Computed values

| formula | space group | case | theory | result |
|---|---|---|---|---|
| Co3Cu4Nb3 | P3m1, #156 | - | r2SCAN | density of electronic states g(E) within roughly 0.2 eV on either side of the Fermi level 0.673 states/eV per atom; spin polarization ratio near the Fermi energy -30.51 %; max. atomic spin moment ms 1.933 Bohr magnetons |
| MoSe4Zr | Cm, #8 | constrained to the TiMoSe4 lattice | HSE06+D3(BJ) | density of electronic states g(E) within roughly 0.2 eV on either side of the Fermi level 0.203 states/eV per atom |